When cotunnite HfO2 is calculated with r²SCAN, the total magnetic moment per atom is 0.00 μB per atom.

We ran r2SCANh on LiGaO2 in Pna21 and found that its total magnetic moment per atom is 0.00 μB per atom.

When Mg2Ti3 in No. 164 is calculated with r²SCAN, the largest site-resolved magnetic moment is 0.61 μB, the μ_0M_s is 0.00 T, the absolute spin polarisation at the Fermi level is 0.00 % and the min(E_non-FM) − EFM is -11 meV per magnetic atom.

When Ni2Ir2S5 in No. 13 is calculated with r2SCAN+rVV10, the largest site-resolved magnetic moment is 1.20 μB and the μ_0M_s is 0.00 T.

We ran r²SCAN on the Co3Ru (10-10) surface in No. 187 and found that its E_surf is 2.26 J/m².

We ran r2SCAN+rVV10 on La2BiS5 in No. 139 and found that its computed band-gap energy is 0.00 eV.

We ran r²SCAN on NaTa2Se in P4/nmm (no spin) and found that its density ρ is 9.15 g/cc, its E_coh is 5.31 eV/atom and its D(EF) is 0.637 per eV per atom.

We ran r2SCAN+rVV10 on the NO2 (001) surface in No. 2 (remark: perhaps lowered by a distortion) and found that its E_surf is 0.11 J/m².